* alpha-quartz SiO$_2$ (space group P3$_2$21, No. 154), N substitutional on O adjacent to a Zr substitutional on Si ($\mathrm{N_{O}}$–$\mathrm{Zr_{Si}}$), ground-state configuration in each charge state: HSE06 (remark: depends on the cell's size; energies and stresses disagree on it; not checked against measurements) relaxation volume of the defect with charge +2, electron chemical potential at the VBM -3.8 Å³, relaxation volume in charge state +2 with the Fermi level at the conduction band minimum 29.8 Å³
* H-covered (110) surface of diamond, neutral Al atom on C's site, surface supercell of 1.07 nm²: r2SCAN+rVV10 (remark: includes a rearrangement of the surface) q(Al) from Bader partitioning, layer 2 2.41 e